Calculated properties

At the r2SCAN+rVV10 level, the reaction OH* + EtOH → OEt* + H2O (EtOH = ethanol) on amorphous Ta2O5 with 4.7 OH per nm² (1.27 nm² cell) (remark: one patch of a glass that a learned potential made; the slab has a lower form) shows a Bader charge of the reacting Ta atom at the transition state of 3.04 e and a Bader charge of the reacting H atom at the transition state of 0.64 e.